DFT results

[r2SCAN+D3(BJ)-ATM] Hg2NbF6 in P-31m, (10-10) surface, 17.3 Å film: surface energy = 0.30 J/m2
[HSE06] wurtzite-stannite Cu2CdSiS4, antimony-for-cadmium substitution, 1 in 4: theoretical widest gap near the Fermi level = 1.136 eV, theoretical gap between filled and empty levels = 1.136 eV, net spin moment of the cell = 1 μB, largest spin moment on one atom = 0.324 μB; vs experiment: undoped Cu2CdSiS4 (orthorhombic, Pmn21): band gap 2.45 eV
[HSE06] Cs2Ti2TeSe3 in P1: net moment = 0.25 μB/atom
[HSE06+D3(BJ)] NbW2S3Se3 in P3m1, vanadium-for-niobium substitution, 1 in 4: substitution energy = -0.07 eV
[LDA+U] BaMnWO6(11-20) slab in P312, 10.2 Å film: largest spin moment on one atom = 2.830 μB
[HSE06+D3(BJ)] Hf2TiSe4Te2 in Cm (remark: doubtful: it includes the strain energy of another functional's geometry): energy of formation = -1.24 eV/atom
[SG4] ZrCu2Ga in P63/mmc, (10-10) surface, 10.8 Å film: work function = 3.53 eV
[PBEsol] CaRh2B2(010) slab in Fddd, 9.2 Å film: surface energy = 1.95 J/m2
[PBEsol] Pb4CdS5(001) slab in I4/m, 5.9 Å film: electron affinity = 3.02 eV
[HSE06] TlSe-type InGaSe2, neutral antisite gallium on the selenium sublattice, 32-atom cell: density of states within about 0.4 eV of the Fermi level = 0.091 states/eV per atom
[LDA] InNiGe in F-43m, neutral antisite germanium on the indium sublattice, 24-atom cell: density of states within about 0.4 eV of the Fermi level = 0.388 states/eV per atom
[r²SCAN] SrAgCu2Sb2(10-10) slab in P-3m1, 3.8 Å film: density of states within about 0.2 eV of the Fermi level = 0.448 states/eV per atom
[BEEF-vdW] In4Al3AsSb6 in P1, neutral antisite arsenic on the indium sublattice (site 3 of 4), 28-atom cell, from the pure elements (remark: doubtful: it includes the strain energy of another functional's geometry): defect formation energy = 1.17 eV
[PET-OMAD-S+D3(BJ) (machine-learned potential)] Cd5HgSe6 in P31m: elastic Debye temperature = 158.3 K
[MACE-MPA-0 (machine-learned potential)] TaAu in P4/mmm: energy of formation = -0.03 eV/atom
[MS-PBEl] CuPbF6 in R-3: net moment = 0.12 μB/atom
[r²SCAN] NiV2O6(001) slab in C2/c, 8.0 Å film: net moment = 0.22 μB/atom
[r²SCAN] ScHf2Pt2 in P4/mbm, magnesium-for-scandium substitution, 1 in 6: density of states within about 0.4 eV of the Fermi level = 0.797 states/eV per atom
[PBEsol] Pb6SSe4Te in P1, neutral S-on-Pb antisite (next to 6 Se), 36-atom cell (remark: doubtful: it relaxed to a cell whose proportions differ from the given one's by over 8%): theoretical widest gap near the Fermi level = 0.231 eV, theoretical gap between filled and empty levels = 0.000 eV
[SOGGA11] Li2FeSiO4 in Pmn21, Cu substituting for Fe, 1 in 4 (remark: doubtful: it includes the strain energy of another functional's geometry): substitution energy = 0.24 eV
[r²SCAN] Nb3Al2 in P4/mbm: volume = 17.1 Å³/atom
[HSE12] TiCoAl(100) slab in Cmcm, 7.7 Å film: theoretical band gap = 0.00 eV
[r2SCAN+D4] SrAg8Ga4 in P-1, lithium-for-silver substitution (10-fold site), 1 in 16: density of states within about 0.4 eV of the Fermi level = 0.288 states/eV per atom
[PBEsol] Hf3Ta3Zr2V in R3: energy of formation = 0.11 eV/atom